DFT results

SevenNet-0 (machine-learned potential) gives InK₂O₄Sc (P2/m, no. 10) a polycrystalline shear modulus in the Voigt-Reuss-Hill approximation of 46.93 GPa, an E_Hill of 119.8 GPa, a VRH Poisson's ratio of 0.276, a longitudinal wave speed cL in a polycrystal of 5.937 km/s, a transverse wave speed cT in a polycrystalline solid of 3.301 km/s and a Debye temperature from elastic constants of 448.3 K. r2SCAN predicts that ordered Ga₀.₂₅Al₀.₇₅N (P3m1, no. 156) (+2.4% uniaxial strain along [0001]) has a frequency of the lowest Γ-point optical mode (negative values denote imaginary frequencies) of 125.6 cm-1, a lattice thermal conductivity at room temperature, averaged over x, y and z of 149.6 W m⁻¹ K⁻¹, an in-plane (⊥ c) lattice thermal conductivity at room temperature of 183.2 W m⁻¹ K⁻¹, a phonon thermal conductivity along the c-axis at room temperature of 82.29 W m⁻¹ K⁻¹ and a mean phonon thermal conductivity κph at room temperature, excluding phonon-isotope scattering of 155.0 W m⁻¹ K⁻¹. BEEF-vdW predicts that OsTiTl₂ (F-43m, no. 216) has a near-Fermi-level density of states (DOS, window half-width ≈ 0.2 eV) of 0.872 states/eV per atom and a mean Fermi velocity ⟨vF⟩ of 2.835 10⁵ m/s. r2SCANh+SOC gives O₄SbSc (C2/m, no. 12) a calculated VBM–CBM gap of 4.52 eV. MACE-MPA-0 (machine-learned potential) gives HgInSe (P-6m2, no. 187) a polycrystalline shear modulus in the Voigt-Reuss-Hill approximation of 6.02 GPa, an E_Hill of 15.90 GPa, a c11 of 35.26 GPa, a c12 of 13.49 GPa, a c13 of 5.54 GPa and a c33 of 20.89 GPa. LDA gives FrInO₂ (I-42d, no. 122) an average high-frequency dielectric constant of 4.153, a directionally averaged long-wavelength refractive index of 2.038 and an optical birefringence (extraordinary minus ordinary) of -0.037. HSE06 gives hexagonal molybdenum phosphide (+3.6% shear strain between [11-20] and [0001]) a frequency of the lowest Γ-point optical mode (negative values denote imaginary frequencies) of 387.3 cm-1. r2SCAN gives Al₂InO₆Y (R-3, no. 148) a total (electronic + ionic) dielectric constant of 12.8. PBEsol predicts that AcCsSeTe (R3m, no. 160) (+0.5% uniaxial strain along [11-20]) has a total (electronic + ionic) dielectric constant of 12.1. BEEF-vdW predicts that CaLuSe2 (R-3m) has a near-Fermi-level density of states (DOS, window half-width ≈ 0.2 eV) of 0.373 states/eV per atom, a mean Fermi velocity ⟨vF⟩ of 6.177 10⁵ m/s, a Drude plasma energy ħω_p averaged over directions of 4.381 eV, a Drude ħω_p (ab-plane component) of 4.710 eV, an unscreened plasma frequency along c of 3.636 eV and an orientationally averaged ρλ figure of merit of 18.42 10⁻¹⁶ Ω m². r2SCAN predicts that Hg₅S₂SeTe₂ (R3m, no. 160) (remark: without LO-TO splitting) has a highest optical phonon frequency at Γ of 260 cm-1. LDA gives As₂GeTe₄ (R-3m, no. 166) (-3.6% uniaxial strain along [1-100]) a strain energy of 8.800 meV per atom and a σ_uniaxial (tensile > 0) of -2.904 GPa.